| Crystal | Case | Method | Remark | log10 of the site-normalized net reaction rate in s⁻¹ at 150 °C, with competing channels neglected | log10 of the site-normalized net reaction rate in s⁻¹ at 250 °C, with competing channels neglected | log10 of the site-normalized net reaction rate in s⁻¹ at 350 °C, with competing channels neglected | log10 of the site-normalized net reaction rate in s⁻¹ at 450 °C, with competing channels neglected |
|---|---|---|---|---|---|---|---|
| amorphous SiO2 surface bearing 4.1 OH groups per nm² | reaction O-H* + RuCpEt(CO)2 → O-RuEt(CO)2* + CpH (RuCpEt(CO)2 = dicarbonyl(cyclopentadienyl)(ethyl)ruthenium), 1.45 nm² cell, gas at 10 Pa | transition-state theory on r²SCAN+rVV10 | this method missed its lab check on sticking probabilities; one patch of a glass that a learned potential made; the adsorbed and transition states count from slightly different forms of the surface; the reference surface relaxed to a lower form; the slab has a lower form; with estimated vibrations | -11.0 | -8.7 | -7.0 | -5.9 |